Calculated properties

According to DFT (PBEsol), the (10-10) Al$_{6}$Au$_{3}$Sr$_{2}$ surface (P-62m, no. 189) (13.7 Å film) has a γ$_{surf}$ of 1.1 J m⁻². At the hybrid DFT (HSE06) level, the (100) Pd$_{2}$Ta surface (Immm, no. 71) (5.7 Å film) (remark: doubtful: it includes the strain energy of another functional's geometry) shows a γ$_{surf}$ of 2.3 J m⁻². At the PET-OMat-S (machine-learned potential) level, the (10-11) Ga$_{2}$Pt$_{2}$Rh surface (P-3m1, no. 164) (8.8 Å film) shows a γ$_{surf}$ of 1.3 J m⁻². According to hybrid DFT (HSE06), the (100) surface of MgCdSSe (Pmn21) (6.2 Å film) has a γ$_{surf}$ of 0.4 J m⁻². At the hybrid DFT (HSE06) level, the (100) surface of ThRuSi3 (I4mm) (6.3 Å film) (remark: doubtful: it includes the strain energy of another functional's geometry) shows a γ$_{surf}$ of 1.6 J m⁻². According to HSEsol, the (110) Nb$_{6}$CP$_{2}$ surface (C2/m, no. 12) (9.5 Å film) (remark: doubtful: it includes the strain energy of another functional's geometry) has a γ$_{surf}$ of 3.1 J m⁻². According to HISS+SOC, the (010) surface of NaSr3Sb2H (Immm) (12.2 Å film) (remark: doubtful: it includes the strain energy of another functional's geometry) has a γ$_{surf}$ of 0.7 J m⁻². At the DFT (r2SCAN) level, the (110) AlRu$_{2}$LaO$_{6}$ surface (Pmn2$_{1}$, no. 31) (8.9 Å film) shows a γ$_{surf}$ of 1.2 J m⁻². According to DFT (r2SCAN), the (10-10) surface of Y3RhAl3Sn2 (P-62m) (18.6 Å film) has a γ$_{surf}$ of 1.0 J m⁻². According to hybrid DFT (HSE06), the (101) surface of AgSn4 (P4/nbm) (4.4 Å film) (remark: doubtful: it includes the strain energy of another functional's geometry) has a γ$_{surf}$ of 0.4 J m⁻². According to MACE-MPA-0+D3(BJ) (machine-learned potential), the (010) surface of Zn2SeTe (Cm) (8.3 Å film) has a γ$_{surf}$ of 0.4 J m⁻². At the DFT (PBEsol) level, the (010) BiCuBaTe$_{3}$ surface (P2$_{1}$/m, no. 11) (8.8 Å film) shows a γ$_{surf}$ of 0.4 J m⁻². At the BEEF-vdW level, the (0001) surface of MnFe2Ni2 (R-3m) (12.0 Å film) (remark: doubtful: it includes the strain energy of another functional's geometry) shows a γ$_{surf}$ of 2.2 J m⁻². According to hybrid DFT (HSE06), the (001) TcUC$_{2}$ surface (Pnma, no. 62) (5.5 Å film) (remark: doubtful: it includes the strain energy of another functional's geometry) has a γ$_{surf}$ of 2.9 J m⁻². According to DFT (LDA), the (11-20) surface of BaSrPBr (R3m) (9.0 Å film) (remark: doubtful: it includes the strain energy of another functional's geometry) has a γ$_{surf}$ of 0.7 J m⁻². At the r²SCAN+SOC level, the (100) PdMg$_{2}$ surface (I4/mcm, no. 140) (9.5 Å film) (remark: doubtful: it includes the strain energy of another functional's geometry) shows a γ$_{surf}$ of 1.3 J m⁻². According to hybrid DFT (HSE06), the (11-20) surface of Ni2CuIn2 (P3m1) (6.3 Å film) (remark: doubtful: it includes the strain energy of another functional's geometry) has a γ$_{surf}$ of 1.1 J m⁻². According to DFT (PBEsol), the (110) lanthanum niobate surface (Cmc2$_{1}$, no. 36) (7.6 Å film) has a γ$_{surf}$ of 0.9 J m⁻². At the PET-OMat-S (machine-learned potential) level, the (010) Y$_{3}$GeTe$_{2}$ surface (C2/m, no. 12) (12.7 Å film) shows a γ$_{surf}$ of 1.2 J m⁻². At the PET-OMat-S (machine-learned potential) level, the (010) GaAg$_{2}$S$_{3}$ surface (Cc, no. 9) (6.0 Å film) shows a γ$_{surf}$ of 0.4 J m⁻². According to SevenNet-l3i5 (machine-learned potential), the (110) ytterbium(II) bromide surface (Pnnm, no. 58) (9.3 Å film) (remark: doubtful) has a γ$_{surf}$ of 0.2 J m⁻². At the DFT (PBEsol) level, the (100) magnesium silicide surface (P4/nmm, no. 129) (4.1 Å film) shows a γ$_{surf}$ of 0.7 J m⁻². According to vdW-DF2, the (001) surface of NiV2S4 (C2/m) (10.4 Å film) (remark: doubtful: it includes the strain energy of another functional's geometry) has a γ$_{surf}$ of 1.7 J m⁻². According to DFT (PBEsol), the (100) VCsS$_{2}$ surface (C2/c, no. 15) (10.2 Å film) has a γ$_{surf}$ of 0.2 J m⁻². According to PBEsol+D3, the (100) surface of GeO2 (Pnma) (7.2 Å film) (remark: doubtful: it includes the strain energy of another functional's geometry) has a γ$_{surf}$ of 1.3 J m⁻². At the SevenNet-0 (machine-learned potential) level, the (100) surface of LaBS3 (P21/m) (5.0 Å film) shows a γ$_{surf}$ of 0.2 J m⁻². According to mBEEF, the (001) GaLa$_{2}$Te surface (Cmcm, no. 63) (4.4 Å film) (remark: doubtful: it includes the strain energy of another functional's geometry) has a γ$_{surf}$ of 0.7 J m⁻². According to MACE-MPA-0 (machine-learned potential), the (11-20) ZnCo$_{2}$ScGe$_{2}$ surface (P-3m1, no. 164) (5.9 Å film) has a γ$_{surf}$ of 1.5 J m⁻². At the vdW-DF2 level, the (001) surface of Na2ThAg2Se4 (C2/m) (13.9 Å film) (remark: doubtful: it includes the strain energy of another functional's geometry) shows a γ$_{surf}$ of 0.3 J m⁻². At the vdW-DF3-opt1 level, the (100) SnZn$_{2}$Ag$_{2}$ surface (P4/mbm, no. 127) (7.8 Å film) (remark: doubtful: it includes the strain energy of another functional's geometry) shows a γ$_{surf}$ of 0.8 J m⁻². According to DFT (PBEsol), the (10-10) RhLiSe$_{2}$ surface (P-3m1, no. 164) (6.5 Å film) has a γ$_{surf}$ of 0.8 J m⁻². According to hybrid DFT (HSE06), the (010) Al$_{5}$Rh$_{6}$Hf surface (Cmmm, no. 65) (12.6 Å film) (remark: doubtful: it includes the strain energy of another functional's geometry) has a γ$_{surf}$ of 1.9 J m⁻².